According to PET-OMAD-S (machine-learned potential), ordered Zr0.4Ti0.6N (space group C2/m) (under biaxial strain of -0.75% in the (001) plane) has an atomic volume of 10.2 Å^3/atom.